Computed values

- Ir1 Ni1 O6 Sr2 [I4/m, No. 87], at a pressure of 8 GPa: DFT-PBE (remark: doubtful) spin polarisation in the vicinity of the Fermi level 27.53 %
- Be1 Li2 O4 Si1 [Pc, No. 7]: DFT-PBE (remark: doubtful: it includes the strain energy of another functional's geometry) heat of formation -2.56 eV/atom